DFT results

Co$_7$Ni$_2$ [No. 162] by GGA-PBEsol => bulk modulus 240 GPa
BaLaNi$_2$As$_2$ [No. 164] by GGA-PBEsol => bulk modulus 85 GPa